DFT results

DFT (r2SCAN) predicts that an O atom (bonded to 2 In and 1 Ga; 2.91 Å from the defect) at an O vacancy (charge 0; the missing O was bonded to 2 Ga and 1 Zn; nearest metals Ga at 1.4 Å, Ga at 1.6 Å, Zn at 2.2 Å, Ga at 3.3 Å and In at 3.3 Å) in amorphous InGaZnO4 of low density (5.24 g/cm³) (remark: such values missed their lab check; a learned potential made the glass) has a C_Q(¹⁷O) of 5.94 MHz and an asymmetry parameter of the nuclear quadrupole interaction of 0.23.